Formula; Symmetry; Case; Functional; Seebeck coefficient α with DOS-proportional scattering at an n-type doping level of 10²¹ cm⁻³ and 600 K [uV/K]; Seebeck coefficient at 600 K and a hole concentration of 10²¹ cm⁻³ with a scattering rate proportional to the density of states [uV/K]
Cs3RbAuCl3; Pm-3m; temperature: 600, bands: hse06, doping: 21; Boltzmann transport with scattering in proportion to the density of states (r2SCAN's bands fitted to HSE06's, with spin-orbit coupling); -28; 8
CuScOSe; P4/nmm; temperature: 600, bands: hse06, doping: 21; Boltzmann transport with scattering in proportion to the density of states (r2SCAN's bands fitted to HSE06's, with spin-orbit coupling); -138; 98